chalcopyrite ZnSiAs$_2$ by DFT-r2SCAN → calculated largest energy gap near the Fermi level 1.410 eV, calculated E$_{LUMO}$ − E$_{HOMO}$ 1.410 eV; vs expt.: band gap 1.7 eV (chalcopyrite, 300 K, direct)
γ-TeO$_2$ (P2$_1$2$_1$2$_1$, No. 19), $\mathrm{As_{O}}$ defect (next to 1 Te), 1 out of 16 by SevenNet-0+D3(BJ) (machine-learned potential) (remark: doubtful: it relaxed to a cell whose proportions differ from the given one's by over 8%) → substitution energy 3.8 eV
Sc$_6$Ru$_5$Sn (Immm, No. 71) by DFT-PBEsol → formation energy per atom -0.6 eV atom⁻¹
Au3Cu2 (I4/mmm) by DFT-PBEsol (remark: without LO-TO splitting) → highest phonon wavenumber at q = 0 (without LO–TO splitting) 202 cm^-1
AgCu$_8$In$_3$ (Cm, No. 8), $\mathrm{V_{Cu}}^{×}$ defect (site 2 of 4), pure-element reservoirs, 36-atom supercell by PET-OMat-S (machine-learned potential) → E$_f$ 0.9 eV
HfS$_3$ (P2$_1$/m, No. 11) by r2SCAN+D3(BJ) → harmonic average of the effective mass of holes over crystal directions 0.680 m_0, Hill shear modulus 29.22 GPa, modulus of elasticity (Hill average) 72.31 GPa, Poisson's ratio (Voigt–Reuss–Hill average) 0.237
MgLa2GeO6 (R-3), Zr substituting for La, 1 in 6 by DFT-r2SCAN → substitution energy 3.5 eV
ZrSeTe (P21/m), sheet, 1 layer by optB88-vdW → density of states within about 0.2 eV of the Fermi energy 0.168 states/eV per atom
RuTlF$_6$ (R-3, No. 148), $\mathrm{Pd_{Ru}}$ defect, 1 out of 4 by DFT-r2SCAN → a-axis lattice constant 5.445 Å, unit-cell parameter c 15.32 Å, average distance from the impurity site to the 6 nearest atoms 1.906 Å, ΔV$_{atom}$/V$_{atom}$ -3.796 %
Hg$_2$Zn$_2$STe$_3$ (Cm, No. 8), $\mathrm{Al_{Zn}}$ defect (next to 4 Te), 1 out of 8 by DFT-r2SCAN → substitution energy 0.6 eV
LiLa$_2$FeO$_6$ (R-3, No. 148), $\mathrm{Hf_{La}}$ defect, 1 out of 8 by M05-2X (remark: not the ground state) → calculated E$_{LUMO}$ − E$_{HOMO}$ 4.310 eV, total magnetic moment per cell 11 μB, largest atomic spin magnetic moment 3.329 μB
Mg$_3$Ir$_2$RhIn$_3$ (P-62m, No. 189) by SevenNet-0 (machine-learned potential) → Hill shear modulus 26.58 GPa, modulus of elasticity (Hill average) 72.98 GPa, elastic stiffness constant C$_{11}$ 152.9 GPa, elastic stiffness constant C$_{12}$ 92.43 GPa, elastic stiffness constant C$_{13}$ 72.08 GPa, elastic stiffness constant C$_{33}$ 107.8 GPa
PdBiTe (P213) by DFT (LDA) (remark: doubtful: it includes the strain energy of another functional's geometry) → formation energy per atom -0.3 eV atom⁻¹
BaSrAl$_4$O$_8$ (P1, No. 1) by DFT-PBEsol (remark: doubtful: the cell and its end members may not have kept one structure) → alloy formation enthalpy from the C2 parent compounds SrAl$_2$O$_4$ and BaAl$_2$O$_4$ 3.682 meV atom⁻¹
BaSr2S3 (C2/c) by DFT-r2SCAN → calculated E$_g$ 2.8 eV
TaNb$_4$Si$_3$ (C2/c, No. 15), $\mathrm{Nb_{Ta}}^{×}$ defect, calculated in a cell of 32 atoms by DFT-r2SCAN → density of states within about 0.4 eV of the Fermi energy 0.517 states/eV per atom
Fr$_5$HF$_4$ (I4/m, No. 87) by DFT-r2SCAN → calculated largest energy gap near the Fermi level 3.225 eV, calculated E$_{LUMO}$ − E$_{HOMO}$ 3.225 eV
Sc$_3$IrGa$_5$ (P-62m, No. 189) by DFT-HSE06 (remark: doubtful: it includes the strain energy of another functional's geometry) → formation energy per atom -0.8 eV atom⁻¹
Sc$_2$HfZn$_6$ (P6/mmm, No. 191) by DFT-PBEsol → elastic stiffness constant C$_{33}$ 134.9 GPa, elastic stiffness constant C$_{44}$ 62.61 GPa, Poisson's ratio (Voigt–Reuss–Hill average) 0.229, polycrystalline longitudinal sound velocity 5.005 km/s, isotropic aggregate V$_S$ 2.967 km/s, Debye temperature (elastic) 384.7 K
LaH$_2$I (P-3m1, No. 164), two-dimensional structure, 2-layer by rVV10 → cleaving energy 0.3 J/m^2
Zr$_4$O$_4$TeS$_3$ (I4mm, No. 107) by HSE06+D3 (remark: doubtful: the cell and its end members may not have kept one structure) → alloy formation enthalpy from the P4/nmm parent compounds ZrOTe and ZrOS 69.11 meV atom⁻¹
SrLa$_4$Ag$_5$ (P4/mmm, No. 123) by DFT-HSE06 (remark: doubtful: it includes the strain energy of another functional's geometry) → formation energy per atom -0.3 eV atom⁻¹
YZrZn$_2$(110) (Fm-3m, No. 225), t$_{film}$ = 4.8 Å by DFT-PBEsol → specific surface energy 1.2 J/m^2
NaCl-type GaP by TPSS → density of states within about 0.4 eV of the Fermi energy 0.448 states/eV per atom
Ti2Ag3AuGa2 (P4mm) by PBEsol+DMFT → largest long-lived d-shell local moment in the paramagnetic state 0.612 μB, max. d-shell μ$_{inst}$ 1.754 μB, mass enhancement m*/m 1.457
Fe$_9$AlGa$_2$ (P-3m1, No. 164) by DFT-r2SCAN → calculated E$_g$ 0.0 eV
Y$_5$Ir$_2$Sb (Fmmm, No. 69), $\mathrm{V_{Sb}}^{×}$ defect, calculated in a cell of 32 atoms by BEEF-vdW → density of states within about 0.4 eV of the Fermi energy 0.900 states/eV per atom
scheelite-type LuVO4 (I41/a), Ca substituting for Lu, 1 in 4 by DD-r2SCANH → calculated E$_{LUMO}$ − E$_{HOMO}$ 0.000 eV, total magnetic moment per cell 1 μB, largest atomic spin magnetic moment 0.160 μB
YbOs2 (P63/mmc), neutral Os vacancy (12-fold site), 36-atom cell, Yb-rich by DFT-HSE06 (remark: doubtful: it includes the strain energy of another functional's geometry) → E$_f$ 1.8 eV
VCl3 (P-31m), sheet, 1 layer by DFT-r2SCAN → electron affinity 6.1 eV
In$_2$GaAl$_5$N$_8$ (Cm, No. 8), $\mathrm{V_{N}}^{×}$ defect (site 3 of 8), calculated in a cell of 32 atoms by DFT-HSE06 → calculated E$_{LUMO}$ − E$_{HOMO}$ 0.000 eV
K$_2$MgCoH$_6$(11-20) (P-3m1, No. 164), t$_{film}$ = 8.6 Å by r2SCAN+rVV10 → density of states within about 0.2 eV of the Fermi energy 0.331 states/eV per atom